First-principles data

* HfMoN2 [P-3m1]: DFT (PBEsol) (remark: doubtful) electronic DOS in a window of about ±0.2 eV centered on the Fermi energy 0.280 states/eV per atom
* TaNb3C2N2 [Pmm2], +1% biaxial strain in the (001) plane: DFT (PBEsol) electronic DOS in a window of about ±0.2 eV centered on the Fermi energy 0.544 states/eV per atom, ΔE vs. the undeformed cell 4.745 meV per atom, average in-plane stress (σxx + σyy)/2 (tensile > 0) 7.026 GPa
* MoCo2 [Fd-3m]: DFT-LDA electronic DOS in a window of about ±0.2 eV centered on the Fermi energy 1.806 states/eV per atom, largest atomic spin magnetic moment 0.000 Bohr magnetons
* Nb2Mo2CN3 [P3m1]: DFT (PBEsol) electronic DOS in a window of about ±0.2 eV centered on the Fermi energy 0.257 states/eV per atom